With DFT (PBE), we obtain for neutral V_Ti in TiNiSi₂ (titanium nickel silicide) [P4/mmm, no. 123] (supercell of 32 atoms) a D(E) averaged from about 0.4 eV below to about 0.4 eV above EF of 0.511 states/eV per atom.
With DFT (PBEsol), we obtain for neutral V_S (site 4 of 4) in zinc monosulfide (ZnS) [R3m, no. 160] (supercell of 32 atoms) a computed largest gap near EF of 1.707 eV and a computed gap between the highest occupied and lowest unoccupied levels of 1.707 eV. When undoped ZnS (zincblende, F-43m) is measured, the band gap is 3.66 eV (300 K).